compound & symmetry & case & functional & substitution energy [eV] \\
\hline
ZrRh$_{3}$B & Pm-3m & Pd at the Rh position, substitution level 1/24 & r2SCAN & 0.97 \\